Task: estimate the DD-RSH-CAM result for Pt on Sc's site in cubic Sc2O3 [Ia-3] (on the 24d site with 6 O neighbours at a mean 2.12 Å).
Answer: PL FWHM (300 K, hole capture, initial charge -1) 0.68 eV

Q: What does r2SCAN+rVV10 give for the band of the free N-H stretch of weakly hydrogen-bonded NH2 bonded to Si (one mode per cell) at the reacting site before the step N-HfCl2(NH2)* + NH3 → N-HfCl(NH2)2* + HCl (earlier: HfCl4 binds at N-H and loses Cl as HCl, then NH3 replaces the grafted group's Cl with NH2, releasing HCl) on β-Si$_{3}$N$_{4}$(0001) surface terminated with 6.0 NH$_{2}$ and 6.0 NH per nm² (1.5 nm² cell)?
A: The mean length of the bonds involved in the stretch is 1.013 Å and the bond-projected interatomic force constant in Cartesian coordinates is 41.5 eV/Å².

Q: What does hybrid DFT (HSE06) give for Ga on Si's site next to Ge on Si's site in alpha-quartz SiO2 [P3221] (charge +1, spin 1, about C1 symmetry, nucleus: Ge with 4 O at 1.70 to 1.83 Å, part of the defect, 1.83 Å from the atom with the most spin) (remark: the isotropic part lacks core polarization)?
A: The ⁷³Ge principal hyperfine coupling constant of smallest magnitude is 7.44 MHz, the ⁷³Ge principal hyperfine coupling constant of intermediate magnitude is 7.69 MHz and the ⁷³Ge A-tensor eigenvalue of largest magnitude is 8.15 MHz.

Q: What does PBEsol ΔSCF on r2SCAN+rVV10 geometries give for a Si atom (in Cl2HOSi; bonded to O and 2 Cl, and to O of the surface) of the adsorbed product of the step O-SiCl3* + H2O → O-SiCl2(OH)* + HCl (earlier: SiCl4 binds at O-H and loses Cl as HCl) on amorphous InGaZnO$_{4}$ bearing 6.9 OH groups per square nanometer (coverage 0.86 per nm²) (remark: its lab check passed, but had no case like this; one small patch, and a learned potential made the glass; the surface is metastable, as it has a lower form; the product may have lower forms)?
A: The Si 2p3/2 core ionization energy (relative to the vacuum level of the surface with no adsorbate, calibrated using one experimental peak) is 107.29 eV.